{"formula": "BaZnAl3", "sg": "I4mm", "case": "neutral vacant Zn site (VZn), 45-atom host supercell", "xc": "r2SCAN+SOC", "density of states within about 0.4 eV of the Fermi energy [states/eV per atom]": 0.347}